DFT results

| Crystal | Symmetry | System | Theory | Remark | Result |
|---|---|---|---|---|---|
| gas-phase formation of GaH(CH3)2 and CH3SiH2SiH3 from Ga(CH3)3 and Si2H6 via ligand exchange | - | - | PBE0-D3(BJ)//ωB97X-D3(BJ) | not checked against measurements | enthalpy of activation at 298 K (singlet pathway, from separated reactants) 96.4 kJ mol⁻¹ |
| quartz (SiO2) | P3_221 | interstitial O next to C substituting for Si, charge -1, spin 1/2, about C1 symmetry, nucleus: O with 2 Si at 1.58 to 1.71 Å, 2.34 Å from the atom with the most spin | DD-PBE0 on HSE06 geometries | this charge is never the stable one | Fermi contact hyperfine coupling a_iso of ¹⁷O -17.9 MHz; anisotropic ¹⁷O hyperfine coupling constant b (A∥ = a + 2b) -6.13 MHz; ¹⁷O C_Q -5.55 MHz; site spin magnetisation (Voronoi-cell integration) 0.030 electrons |
| substitutional defect P_Se in an unsupported 1T-ZrSe2 sheet one monolayer thick | - | - | rev-vdW-DF2 | depends on the cell's size; a lower bound, as the guest's own compounds aren't counted; not checked against measurements | E_f(q=0) under Zr-rich conditions with black P as the P reference -0.18 eV; E_f(q=0) under Se-rich conditions with black P as the P reference 1.76 eV |
| amorphous HfF4 | - | reaction Hf(CH3)2* + F* + CH4(g) → Hf(CH3)3* + HF(g) at a top Hf atom (originally bonded to 6 F), surface area of 1.39 nm² per cell | HSE06-D3(BJ)//r²SCAN+rVV10 | not checked against measurements; one site of one small amorphous model | reaction energy for uptake of the ligand 2.79 eV |
| melt-quenched amorphous InGaZnO4 (quench rate 3 K/ps) | - | In atom (neighbours O at 2.12, 2.13, 2.16, 2.18 and 2.23 Å; nearest metal Zn at 2.90 Å; 4.95 Å from the defect) at an O vacancy (charge +1; the missing O was bonded to 1 In, 1 Ga and 1 Zn; nearest metals Ga at 1.9 Å, In at 2.1 Å, Zn at 2.2 Å, Ga at 3.6 Å and Ga at 3.7 Å) | LAK on r²SCAN geometries | a learned potential made the glass; this form is never the stable one in HSE06 | atomic s spin population ρ_s in the PAW sphere 0.004 electrons; p-electron spin moment of the atom within its PAW sphere 0.002 electrons; spin-up minus spin-down d occupation in the atom's PAW sphere 0.000 electrons |
| P42/nmc-phase Hf0.5Zr0.5O2 whose cation sites are 6.25% Ta and whose anion sites are 3.12% N | - | zero stress, one Hf15Zr15Ta2O62N2 special quasirandom structure (SQS) | HSE06 on r²SCAN+rVV10 geometries | not checked against measurements | calculated band-gap energy (counting any defect levels) 5.29 eV |
| HfZrO4 | Pc | Co substituting for Hf, spin magnetic moments of 2 and 3 μB in charge states +1 and 0, respectively, metastable in charge state 0 | HSE06 | the same atoms are lower as another defect; such values missed their lab check | free-to-bound emission linewidth at 0 K (electron capture in charge state +1) 0.47 eV |
| substitutional tungsten (W_Ga) near the interface in an amorphous HfO2-on-InGa3Zn2O8 stack, both layers amorphous | - | 1.5 Å deep in a-InGa3Zn2O8, measured from interface 1 | HISS | one site in one model; one charge is only metastable; includes a wider rearrangement of the stack; the same calculation in HSE06 missed its lab check | defect level (+2/+1) above E_V of a-InGa3Zn2O8 5.01 eV |
| gas-phase DEA reaction OsOCl3 + e⁻ → OsCl3 + O⁻ | - | - | CCSD(T)//ωB97X-D3(BJ) | not checked against measurements; some of this molecule's thresholds have a large triples correction | minimum energy thermochemically required for the reaction at 0 K 3.76 eV |
| boron at the coincidence-lattice interface of copper (111) with the nitrogen-terminated (111) face of TiN | - | substituting at the Cu site of greatest compression, areal density one solute per 0.66 nm², 4:3 cell matching, rotation angle 30°, TiN in-plane strains of -2.4% and -2.4% | r²SCAN | not checked against measurements; an idealized interface, with no sites tried inside the TiN | segregation energy relative to an interstitial site in bulk Cu (negative = favorable segregation) -1.14 eV |
| the reaction Ir(C2H5)F5* → Ir(C2H4)F5* + H* on Al/Ir-terminated IrAl(110) | - | - | rev-vdW-DF2 | this method missed its lab check; the path may rise further; only an estimate, as no saddle converged; further bonds break past the saddle | intrinsic activation energy of the surface step, from the adsorbed reactant 0.07 eV |
| gaseous Ta(NMe2)3⁻ | - | doublet, anion of: tris(dimethylamido)tantalum | ωB97X-D3(BJ) | the ion is at best metastable | Hirshfeld charge q(Ta) 0.12 e; minimum Hirshfeld fragment charge q(NMe₂) of one dimethylamido ligand -0.40 e; most positive Hirshfeld fragment charge of a dimethylamido (NMe2) ligand -0.36 e; spin population (Hirshfeld) of the tantalum atom 0.91; lowest Hirshfeld spin population of any NMe2 ligand 0.01; highest Hirshfeld spin population ρ_spin on a single NMe₂ ligand 0.06 |
| diamond-cubic Ge | Fd-3m | Te at a substitutional site, charge state +2, free-carrier scattering neglected, defect concentration 1 × 10²⁰ cm⁻³, T = 300 K, RTA | PBEsol (partly with r²SCAN force constants) + T-matrix and Boltzmann transport | the same calculation in r2SCAN missed its lab check on dopants that give free carriers; from a small supercell, whose images affect the defect strongly; the host's gap nearly or wholly closes in this functional | phonon frequency at 50% cumulative lattice thermal conductivity 1.0 THz; phonon MFP Λ at κ_cum/κ_L = 50% 700 nm |
| tin-doped o-HfO2 (Pbcn), dopant content 3.12% of cation sites | - | zero stress, one Hf31SnO64 special quasirandom structure (SQS) | r²SCAN+rVV10 | - | mean Bader net atomic charge on tin 2.62 e; mean Bader net atomic charge on hafnium 2.74 e; mean Bader net atomic charge on oxygen -1.37 e |
| BO adsorbed on the Ir (211) facet | - | - | rev-vdW-DF2 | this method missed its lab check | ΔE_f (vs. BH3(g), H2O(g), H2(g)) -2.65 eV |
| amorphous silicon oxycarbide with 9% C and no H (modelled as Si42C10O64) | - | one Cl2 molecule, at one cell's lowest site, centred 3.19 Å from the nearest atom of the undisturbed glass, closest contact Cl to O 3.22 Å, at rest | r²SCAN+rVV10 | the glass is a bond-switching model; for the intact gas, which may also react with the glass | highest harmonic vibrational wavenumber of the guest in the rigid glass 550 cm-1; 2nd highest harmonic frequency from the guest-only partial Hessian 80 cm-1; 3rd largest harmonic wavenumber of the guest species with the host immobilized 60 cm-1; 4th highest harmonic normal-mode frequency of the gas species with the glass network fixed 40 cm-1; 5th highest harmonic normal-mode frequency of the gas species with the glass network fixed 30 cm-1; 6th highest harmonic normal-mode frequency of the gas species with the glass network fixed 20 cm-1 |